## antiferrodistortive O3SrTi, W(Ti), charge +1, spin 1/2, about C1 symmetry, nucleus: Ti with 6 O at 1.88 to 2.03 Å, 3.95 Å from the atom with the most spin
HSE06 hybrid DFT results
remark: hardly checked against measurements for such a metal; much of the isotropic part may be the PAW potential's error; some of the distortion may be the host's own; the orbital term is left out, and may be large
principal titanium-47 hyperfine parameter closest to zero: 2.09 MHz
⁴⁷Ti principal hyperfine coupling constant (intermediate in magnitude): 2.37 MHz
principal titanium-47 hyperfine parameter of greatest magnitude: 5.32 MHz
core-polarization contribution to the ⁴⁷Ti isotropic hyperfine coupling: 3.74 MHz

## o-HfO2 (space group No. 29), Ti(Hf), charge +1, spin 1/2, about C1 symmetry, nucleus: Ti with 7 O at 1.89 to 2.26 Å, part of the defect, 2.14 Å from the atom with the most spin
HSE06 hybrid DFT results
remark: transition-metal guests' couplings missed their lab check; a lower, rearranged state exists; much of the isotropic part may be the PAW potential's error; the electron may be partly the host's own; the orbital term is left out, and may be large
principal titanium-47 hyperfine parameter closest to zero: 2.94 MHz
⁴⁷Ti principal hyperfine coupling constant (intermediate in magnitude): 3.56 MHz
principal titanium-47 hyperfine parameter of greatest magnitude: 3.97 MHz
core-polarization contribution to the ⁴⁷Ti isotropic hyperfine coupling: -2.13 MHz

## wurtzite AlN (space group P63mc), Ca on Al's site next to Ti on Al's site, charge +1, spin 1/2, about C1 symmetry, nucleus: Ti with 4 N at 1.85 to 1.93 Å, part of the defect, 4.76 Å from the atom with the most spin
HSE06 hybrid DFT results
remark: transition-metal guests' couplings missed their lab check
principal titanium-47 hyperfine parameter closest to zero: 0.03 MHz
⁴⁷Ti principal hyperfine coupling constant (intermediate in magnitude): 0.05 MHz
principal titanium-47 hyperfine parameter of greatest magnitude: -0.07 MHz
core-polarization contribution to the ⁴⁷Ti isotropic hyperfine coupling: 0.00 MHz

## rock-salt MgO, Ti(Mg)–N(O) center, charge +2, spin 1/2, about C2v symmetry, nucleus: Ti with 5 O at 1.98 to 2.01 Å and 1 N at 2.00 Å, part of the defect, 2.0 Å from the atom with the most spin
HSE06 hybrid DFT results
remark: transition-metal guests' couplings missed their lab check
principal titanium-47 hyperfine parameter closest to zero: 4.54 MHz
⁴⁷Ti principal hyperfine coupling constant (intermediate in magnitude): 5.08 MHz
principal titanium-47 hyperfine parameter of greatest magnitude: 5.16 MHz
core-polarization contribution to the ⁴⁷Ti isotropic hyperfine coupling: -1.42 MHz